{"formula": "Al(dmap)I2 adsorbed on Al/Cu-terminated θ-CuAl2(101)", "case": "dmap: 1-dimethylamino-2-propoxide", "xc": "RPBE//rev-vdW-DF2", "remark": "the same calculation in rev-vdW-DF2 missed its lab check; some starts fell apart, so it may be short-lived", "adsorbate binding energy (negative = attractive) [eV]": 0.10, "ΔE_form vs. solid Al and gaseous CH4, H2O, NH3, HI, H2 [eV]": 2.48}
{"formula": "amorphous In-Zn oxide (In:Zn = 2:1)", "case": "In atom (bonded to 6 O; 3.48 Å from the defect) at an O vacancy holding one H (charge +1; as H on metal; the missing O was bonded to 1 In and 2 Zn; nearest metals Zn at 1.9 Å, In at 1.9 Å, Zn at 2.4 Å, In at 3.4 Å and In at 3.5 Å)", "xc": "r²SCAN", "remark": "not checked against measurements; a learned potential made the glass; without the cell's charged background, about 0.2 eV higher per unit of positive charge; with the core hole its sign may differ", "initial-state chemical shift of the In 1s binding energy from its mean in the defect-free film [eV]": 0.22, "initial-state chemical shift of the In 1s XPS binding energy from the same atom's defect-free value [eV]": 0.07}
{"formula": "rutile TiO2", "case": "Ru_{Ti} center, net spin 1 μB at charge -1 and 0 μB at charge -2", "xc": "HISS", "remark": "depends on the cell's size; such values missed their lab check", "E(q = -1, R_eq of q = -2) − E(q = -1, R_eq of q = -1) [eV]": 0.67, "Huang–Rhys factor in charge state -1, starting from the geometry of charge state -2": 10, "ħΩ (charge -1, -1/-2 configuration coordinate) [meV]": 57, "E(q = -2, R_eq of q = -1) − E(q = -2, R_eq of q = -2) [eV]": 0.63, "Huang–Rhys factor in charge state -2, starting from the geometry of charge state -1": 9.5, "ħΩ (charge -2, -1/-2 configuration coordinate) [meV]": 55}
{"formula": "GaN(0001), with three Cl for every four top Ga atoms", "case": "reaction Ga(CH3)* + Cl* + CH4(g) → Ga(CH3)2* + HCl(g) at a top Ga atom (originally bonded to 3 N and 2 Cl), 1.05 nm² cell", "xc": "HSE06-D3(BJ)//r2SCAN+rVV10", "remark": "not checked against measurements; a state may be metastable; the polar slab has an unscreened field", "ΔE of ligand uptake [eV]": 4.28}
{"formula": "amorphous SiO2 with a free OH coverage of 1.4 per nm²", "case": "reaction Si(SCH3)* + CH3SH(g) → Si(SCH3)2* + H* (on O) at a top Si atom (originally bonded to 4 O), 1.45 nm² cell", "xc": "r2SCAN+rVV10", "remark": "not checked against measurements; a state may be metastable; another Si also takes a fifth neighbour, which the equation doesn't show; one patch of a glass that a learned potential made; the site is in a strained three-membered ring; the surface is metastable, as it has a lower form", "ΔE of ligand uptake [eV]": -0.22}
{"formula": "amorphous In-Ga-Zn-O (In:Ga:Zn = 2:1:2)", "case": "O atom (bonded to 2 Ga and 1 Zn at 1.83 to 2.00 Å), defect-free, quenched sample 6", "xc": "LAK on r2SCAN geometries", "remark": "such values missed their lab check; a learned potential made the glass", "¹⁷O quadrupolar coupling constant C_Q [MHz]": 4.35}
{"formula": "Si dangling bond back-bonded to two Si and one O near the SiO2/Si(001) interface", "case": "1.2 Å into the Si from interface 1, total charge +1, reaction: Si-H + H in a bond of the channel → bare Si + H2", "xc": "r²SCAN", "remark": "one path at one site in one model; the reactants have a lower arrangement; only H's modes are counted; the same calculation in HSE06 missed its lab check", "ΔE_ZPE‡ (forward, H) [eV]": -0.082, "ΔE_ZPE‡ (forward, D) [eV]": -0.058, "ΔE_ZPE,rev (H) [eV]": 0.005, "change in reverse barrier height due to zero-point energy, D case [eV]": 0.003, "ZPE correction to the reaction energy (H) [eV]": -0.087, "ZPE correction to ΔE_rxn with D in place of H [eV]": -0.061}
{"formula": "diamond cubic Si", "sg": "Fd-3m", "case": "Zn_{Si}-Li_{i}, charge 0, spin 1/2, about C1 symmetry, nucleus: Si with 3 Si at 2.33 to 2.37 Å, 1 Zn at 2.45 Å and 1 Li at 2.65 Å, 3.85 Å from the atom with the most spin", "xc": "DD-PBE0 on HSE06 geometries", "remark": "probably depends on the cell's size", "Voronoi atomic spin population ρ [electrons]": 0.083}
{"formula": "[La(H3SiO4)(H2O)7]²⁺ + H3SiO4⁻ = [La(H3SiO4)2(H2O)6]⁺ + H2O (aqueous)", "case": "ligand, in any protonation state: silicate", "xc": "ωB97M-V/C-PCM//B3LYP-D4 with no outer waters", "remark": "the same calculation in ωB97M-V/SMD missed its lab check", "log10 of the complex formation constant at 25 °C": 14.6}
{"formula": "Al3Ni2", "sg": "P-3m1", "case": "In_{Al} center, the lowest of the inequivalent sites, rich limits set by the pure elements or spontaneous vacancies, ignoring other compounds", "xc": "optB86b-vdW on r2SCAN geometries", "remark": "not checked against measurements", "solution energy of In under Ni-rich conditions, relative to bulk In [eV]": 0.00, "solution energy of In under Al-rich conditions, relative to bulk In [eV]": 1.03}
{"formula": "an N dangling bond (backed by three Ga) near the interface of Si3N4 on the polar faces of GaN", "case": "0.9 Å into the GaN from interface 2, the N face, (000-1), of GaN against Si3N4, total charge 0, reaction: N• + H2 → N-H + H", "xc": "LC-ωPBE", "remark": "one path at one site in one model; not checked against measurements", "asymptotic reaction energy (separated reactants to separated products) [eV]": -0.37}
{"formula": "fluorinated α-Al2O3(0001), with 10.2 F per nm²", "case": "ligand transfer F* + GaCl3 → Cl* + GaFCl2, which hands Cl to a top Al atom (originally bonded to 2 O and 2 F), 1.37 nm² cell", "xc": "r2SCAN+rVV10", "remark": "the starting site has a lower form", "ZPE correction to the activation energy from the adsorbed state [eV]": -0.01, "ΔZPE of the transition state relative to the separated reactants [eV]": 0.02, "ZPE correction to E_ads before reaction [eV]": 0.02, "ZPE(separated products) − ZPE(separated reactants) [eV]": -0.01}